DFT results

We ran RPA+rSE@PBEsol//r2SCAN+rVV10 on Mo(CO)6 adsorbed on fluorinated monoclinic HfO2(-111), with 18.3 F per nm² (coverage 0.76 per nm², intact) (remark: not checked against measurements; the surface is metastable, as it has a lower form; a bond of the surface opens) and found that its adsorption energy (negative if bound) is -0.69 eV.
When HF on unpassivated C54-TiSi₂(001) (intact molecule, surface coverage 0.64 nm^-2) is calculated with RPBE (remark: not checked against measurements; the thin slab distorts; the surface is metastable, as it has a lower form), the adsorption energy (negative if bound) is -0.36 eV.
We ran r2SCAN+rVV10 on BuOH adsorbed on amorphous SiO2 with 4.1 OH per nm² (coverage 0.69 per nm², intact) (remark: this method missed its lab check; one small patch, and a learned potential made the glass; the surface is metastable, as it has a lower form) and found that its adsorption energy (negative if bound) is -1.19 eV.
When CH₃CCC(CH₃)O adsorbed on Ru/Si-terminated CsCl-type RuSi(110) is calculated with rev-vdW-DF2 (remark: this method missed its lab check), the adsorption energy (negative if bound) is -2.59 eV and the formation energy (against CH4(g), H2O(g) and H2(g)) is 4.87 eV.
We ran r2SCAN+rVV10//rev-vdW-DF2 on Cu(hfac)2 adsorbed on Al-terminated θ-CuAl2(001) precovered with 2.7 CH3 per nm² (1.83 nm² cell, hfac: hexafluoroacetylacetonate) (remark: the same calculation in rev-vdW-DF2 missed its lab check on clean surfaces; the surface itself rearranges; it may split as it lands) and found that its adsorption energy (negative if bound) is -6.44 eV and its change in adsorption energy from the clean surface (positive if weaker) is 0.07 eV.
We ran rev-vdW-DF2 on SiH₂Cl₂ adsorbate on the clean (111) surface of copper (intact molecule, surface coverage 1.14 nm^-2) (remark: the same calculation in r2SCAN+rVV10 missed its lab check) and found that its adsorption energy (negative if bound) is -0.43 eV.
When SiH₃F adsorbed on the Ir (211) facet is calculated with RPBE//rev-vdW-DF2 (remark: the same calculation in rev-vdW-DF2 missed its lab check; some starts fell apart, so it may be short-lived), the adsorption energy (negative if bound) is 0.18 eV and the formation energy (against HF(g), SiH4(g) and H2(g)) is -0.80 eV.
We ran RPA+rSE@PBEsol//r2SCAN+rVV10 on HBr on Si(100)(2×1) with a single OH and a single H on each dimer, the OH groups aligned on one side of the row (intact molecule, surface coverage 0.85 nm^-2) (remark: not checked against measurements; at best metastable, as a reacted form is lower in r2SCAN+rVV10) and found that its adsorption energy (negative if bound) is -0.40 eV.
We ran vdW-DF2 on adsorbed SiF₂ on the NH-terminated TiN(111) surface, with NH groups occupying all of the next N positions (intact molecule, surface coverage 1.08 nm^-2) (remark: not checked against measurements; an idealized termination) and found that its adsorption energy (negative if bound) is -1.37 eV.
We ran r2SCAN+rVV10 on GeH₄ on clean monoclinic ZrO₂(1̄11) (intact molecule, surface coverage 0.75 nm^-2) (remark: not checked against measurements) and found that its adsorption energy (negative if bound) is -0.45 eV.
We ran RPA@PBEsol//r2SCAN+rVV10 on HF adsorbed on AlN(0001), with NH2 on three in four of the top Al atoms and NH3 on the rest (coverage 1.00 per nm², intact) (remark: not checked against measurements; the slab has an unscreened polarization field; at best metastable, as a reacted form is lower in r2SCAN+rVV10) and found that its adsorption energy (negative if bound) is -0.25 eV.
When SiH4 adsorbed on Mo(110) precovered with 2.7 N(CH3)2 per nm² (1.12 nm² cell) is calculated with rev-vdW-DF2 (remark: this method missed its lab check on clean surfaces; the layer rearranges into a higher form than its reference, and a lower one may exist; an adsorbed state may be short-lived; it may split as it lands), the adsorption energy (negative if bound) is -2.35 eV and the change in adsorption energy from the clean surface (positive if weaker) is 0.10 eV.
We ran RPBE//rev-vdW-DF2 on Co(CO)₃(NO) adsorbed on CoAl(110) exposing both Al and Co atoms (remark: the same calculation in rev-vdW-DF2 missed its lab check; some starts fell apart, so it may be short-lived) and found that its adsorption energy (negative if bound) is -1.10 eV and its formation energy (against Co(s), CH4(g), H2O(g), NH3(g) and H2(g)) is 7.63 eV.
We ran r2SCAN+rVV10 on SiH₄ on the fully Ge–Cl terminated Ge(111) surface (intact molecule, surface coverage 0.80 nm^-2) (remark: not checked against measurements) and found that its adsorption energy (negative if bound) is -0.14 eV.
We ran rev-vdW-DF2 on CH2NH adsorbed on Ru(0001) (remark: this method missed its lab check) and found that its adsorption energy (negative if bound) is -1.95 eV and its formation energy (against CH4(g), NH3(g) and H2(g)) is 0.46 eV.
We ran r2SCAN+rVV10//rev-vdW-DF2 on Al(CH₃)₃ on Rh(111) with 6.0 preadsorbed Cl atoms per nm² (in-plane cell area 1.01 nm²) (remark: the same calculation in rev-vdW-DF2 missed its lab check on clean surfaces; the layer rearranges into a higher form than its reference, and a lower one may exist; the slab's lower magnetic state isn't used) and found that its adsorption energy (negative if bound) is -1.85 eV and its change in adsorption energy from the clean surface (positive if weaker) is 0.79 eV.